{"formula": "C vacancy near the interface of a SiO2 layer on 4H-SiC(1-100)", "case": "3.7 Å into the 4H-SiC from interface 1, at a site bonded to 4 Si, Fermi level at the VBM of 4H-SiC, against graphite", "xc": "r2SCAN meta-GGA", "remark": "one site in one model; not checked against measurements", "formation energy, charge state +2 [eV]": 2.53, "formation energy, charge state +1 [eV]": 3.43, "formation energy, charge state 0 [eV]": 4.74, "formation energy, charge state -1 [eV]": 6.99, "formation energy, charge state -2 [eV]": 9.43}
{"formula": "interstitial F in amorphous InGaZnO4", "case": "at a site where it rests at charge -1 as a fluoride ion, with F bonded to In at 2.10 Å, Zn at 2.24 Å, In at 2.32 Å, Fermi level at the conduction band minimum, against ½F2", "xc": "HISS", "remark": "a learned potential made the glass; not checked against measurements; one site in one model; includes a lasting rearrangement of the glass", "formation energy of the defect in the -1 charge state [eV]": -4.14}